formula, system, functional, remark, "E_seg^FS (substitutional site in bulk Ru → as-cleaved surface site, negative = bound) [eV]"
Pd at the (20-21)[1-210] symmetric tilt grain boundary in hcp Ru, one solute atom per 0.72 nm², DFT-r2SCAN, not checked against measurements; the host has moments that may be an artifact, -1.10